{"formula": "CuGaSe2", "sg": "P-4m2", "xc": "r2SCAN+rVV10", "shear modulus G [GPa]": 31, "modulus of elasticity [GPa]": 82}
{"formula": "Ta₂ThO₇(110) slab", "sg": "#63", "xc": "r²SCAN", "surface formation energy [J/m^2]": 0.76}
{"formula": "GaPt₆Fe₅", "sg": "#71", "xc": "r²SCAN", "bulk modulus K [GPa]": 213}
{"formula": "CuZr₂Si₂(201̄) slab", "sg": "#12", "xc": "r²SCAN", "WF [eV]": 3.23}
{"formula": "Pa₁₅GeN₁₆", "sg": "#229", "xc": "GGA-PBEsol", "density ρ [g/cm^3]": 13.29, "energy above the convex hull of competing phases [meV/atom]": 124, "DOS at E_F [per eV per atom]": 0.60}
{"formula": "MgHg3S4", "sg": "I-42m", "xc": "r²SCAN", "E_f [eV/atom]": -0.56}
{"formula": "K2PbIn2O6", "sg": "Cmcm", "xc": "r²SCAN", "volume per atom [Å³ per atom]": 16.1}
{"formula": "TlCuHfS3", "sg": "Cmcm", "xc": "r2SCAN+rVV10", "volume per atom [Å³ per atom]": 20.9}
{"formula": "SnTiO₄", "sg": "#113", "case": "element: O", "xc": "r²SCAN", "formation energy of a surface O vacancy [eV]": 2.51}
{"formula": "Zr₆O₂N", "sg": "#58", "case": "sulfur interstitial defect", "xc": "r²SCAN", "remark": "with one O atom pushed out of its site", "relaxation volume of one S interstitial [Å3]": 20.1}
{"formula": "PdBe₃₅Se₃₆", "sg": "#8", "xc": "r²SCAN", "volume per atom [Å³ per atom]": 18.1}
{"formula": "Ca3Al2P4", "sg": "C2/c", "case": "(10-1) surface", "xc": "r2SCAN+rVV10", "semilocal EA [eV]": 2.63, "semilocal IP [eV]": 4.12}
{"formula": "Zr₂HfN", "sg": "#20", "xc": "r²SCAN", "shear modulus G [GPa]": 72, "modulus of elasticity [GPa]": 186}
{"formula": "BaV2O6", "sg": "C222", "case": "(010) surface, atoms: as cut, against: SiC", "xc": "HSE06, as a correction to r2SCAN", "ionisation potential at the HSE06 level [eV]": 5.76, "E_vac − E_C (HSE06) [eV]": 1.25}
{"formula": "CaZr(BO3)2", "sg": "R-3", "xc": "DD-r2SCANH with spin-orbit coupling", "DD-r²SCANH direct–fundamental gap difference E_g,dir − E_g [eV]": 0.00}
{"formula": "In₂Co(010) slab", "sg": "#70", "xc": "r2SCAN+rVV10", "surface formation energy [J/m^2]": 1.01}